{"compound": "TiVSn2S8", "space_group": "C2/m", "method": "hybrid DFT (HSE06)", "DOS near E_F (about ±0.4 eV) [states/eV per atom]": 0.044, "spin polarisation near the Fermi level [%]": 27.23, "highest spin magnetic moment among all atomic sites [μ_B]": 1.047}